CuHgZnF6 (copper mercury zinc fluoride) (space group C2/c) | r2SCAN+U | EFG tensor eigenvalue Vzz for Hg -22.4 ×10²¹ V/m² | mercury electric field gradient (EFG) asymmetry parameter 0.13
Sr3HgPtO6 (strontium mercury platinum oxide) (space group R-3c) | r²SCAN | EFG tensor eigenvalue Vzz for Hg -20.3 ×10²¹ V/m² | mercury electric field gradient (EFG) asymmetry parameter 0.00
Sc3OsC4 (scandium osmium carbide) (space group Immm) | r²SCAN | EFG tensor eigenvalue Vzz for Os 42.3 ×10²¹ V/m² | osmium electric field gradient (EFG) asymmetry parameter 0.21 | Os quadrupolar coupling constant CQ (absolute value) 880 MHz | highest ν_NQR(Os) 443 MHz
Nb2Mn3Pt (space group R-3m) | r²SCAN | EFG tensor eigenvalue Vzz for Pt -4.57 ×10²¹ V/m² | platinum electric field gradient (EFG) asymmetry parameter 0.30
Ta-Ni-Ir compound TaNi2Ir (space group Cmcm) | r²SCAN | EFG tensor eigenvalue Vzz for Ir 12.8 ×10²¹ V/m² | iridium electric field gradient (EFG) asymmetry parameter 0.85 | Ir quadrupolar coupling constant CQ (absolute value) 253 MHz | highest ν_NQR(Ir) 141 MHz
Mn5AuCl12 (space group C2/m) | r2SCAN+U+rVV10 | EFG tensor eigenvalue Vzz for Au 18.4 ×10²¹ V/m² | gold electric field gradient (EFG) asymmetry parameter 0.01 | Au quadrupolar coupling constant CQ (absolute value) 244 MHz | highest ν_NQR(Au) 122 MHz
Os-Be compound OsBe3 (space group I4/mmm) | r²SCAN | EFG tensor eigenvalue Vzz for Os -53.7 ×10²¹ V/m² | osmium electric field gradient (EFG) asymmetry parameter 0.00 | Os quadrupolar coupling constant CQ (absolute value) 1117 MHz | highest ν_NQR(Os) 559 MHz
Ni8Pt2Si (nickel platinum silicide) (space group C2/m) | r²SCAN | EFG tensor eigenvalue Vzz for Pt -4.19 ×10²¹ V/m² | platinum electric field gradient (EFG) asymmetry parameter 0.97
Cs-Au-Sn compound Cs3AuSn4 (space group Pmmn) | r²SCAN | EFG tensor eigenvalue Vzz for Au -41.0 ×10²¹ V/m² | gold electric field gradient (EFG) asymmetry parameter 0.12 | Au quadrupolar coupling constant CQ (absolute value) 542 MHz | highest ν_NQR(Au) 272 MHz
Mg-Pd-Pt compound MgPdPt (space group Pnma) | r²SCAN | EFG tensor eigenvalue Vzz for Pt -5.18 ×10²¹ V/m² | platinum electric field gradient (EFG) asymmetry parameter 1
La-Pt compound La3Pt (space group Pnma) | r²SCAN | EFG tensor eigenvalue Vzz for Pt 26.8 ×10²¹ V/m² | platinum electric field gradient (EFG) asymmetry parameter 0.23
RbCeAuSe3 (space group Cmcm) | r2SCAN+rVV10 | EFG tensor eigenvalue Vzz for Au -9.60 ×10²¹ V/m² | gold electric field gradient (EFG) asymmetry parameter 0.10
Sr-Rh-Au compound Sr6RhAu2 (space group P21/c) | r²SCAN | EFG tensor eigenvalue Vzz for Rh 1.07 ×10²¹ V/m² | EFG tensor eigenvalue Vzz for Au 8.38 ×10²¹ V/m² | gold electric field gradient (EFG) asymmetry parameter 0.91 | Au quadrupolar coupling constant CQ (absolute value) 111 MHz | highest ν_NQR(Au) 62.5 MHz
Mg-Au-Zn-Ga compound MgAuZnGa (space group R3m) | r²SCAN | EFG tensor eigenvalue Vzz for Au 20.1 ×10²¹ V/m² | gold electric field gradient (EFG) asymmetry parameter 0.00
La-Pt-Au compound LaPt2Au10 (space group Fmmm) | r²SCAN | EFG tensor eigenvalue Vzz for Pt -18.0 ×10²¹ V/m² | platinum electric field gradient (EFG) asymmetry parameter 0.74
La-Au-Zn compound LaAuZn3 (space group Cmcm) | r²SCAN | EFG tensor eigenvalue Vzz for Au 14.1 ×10²¹ V/m² | gold electric field gradient (EFG) asymmetry parameter 0.43
Y2HfIr4Ge3 (space group P-4m2) | r²SCAN | EFG tensor eigenvalue Vzz for Hf 3.46 ×10²¹ V/m² | Hf quadrupolar coupling constant CQ (absolute value) 282 MHz | highest ν_NQR(Hf) 60.3 MHz
La-Ir-Sn compound La2IrSn8 (space group P4/mmm) | r²SCAN | EFG tensor eigenvalue Vzz for Ir 4.84 ×10²¹ V/m² | iridium electric field gradient (EFG) asymmetry parameter 0.00
SrCa2RhIn (space group P4/mmm) | r²SCAN | EFG tensor eigenvalue Vzz for Ca -4.63 ×10²¹ V/m² | calcium electric field gradient (EFG) asymmetry parameter 0.11 | Ca quadrupolar coupling constant CQ (absolute value) 4.57 MHz | highest ν_NQR(Ca) 0.977 MHz
Th2OsI2 (thorium osmium iodide) (space group R-3m) | r2SCAN+rVV10 | EFG tensor eigenvalue Vzz for Os -17.7 ×10²¹ V/m² | osmium electric field gradient (EFG) asymmetry parameter 0.00
Au2Pd6BP (space group R-3) | r²SCAN | EFG tensor eigenvalue Vzz for Au -5.80 ×10²¹ V/m² | gold electric field gradient (EFG) asymmetry parameter 0.00 | Au quadrupolar coupling constant CQ (absolute value) 76.8 MHz | highest ν_NQR(Au) 38.4 MHz
SrCuIrO6 (strontium copper iridium oxide) (space group C2) | r²SCAN | EFG tensor eigenvalue Vzz for Ir 23.5 ×10²¹ V/m² | iridium electric field gradient (EFG) asymmetry parameter 0.33 | Ir quadrupolar coupling constant CQ (absolute value) 464 MHz | highest ν_NQR(Ir) 236 MHz
Na2Tl2IrO6 (sodium thallium iridium oxide) (space group C2/m) | r²SCAN | EFG tensor eigenvalue Vzz for Ir 13.9 ×10²¹ V/m² | iridium electric field gradient (EFG) asymmetry parameter 0.37 | Ir quadrupolar coupling constant CQ (absolute value) 274 MHz | highest ν_NQR(Ir) 140 MHz
AuSb2H4F16 (space group P-1) | r2SCAN+rVV10 | EFG tensor eigenvalue Vzz for Au -24.0 ×10²¹ V/m² | gold electric field gradient (EFG) asymmetry parameter 0.17 | Au quadrupolar coupling constant CQ (absolute value) 318 MHz | highest ν_NQR(Au) 160 MHz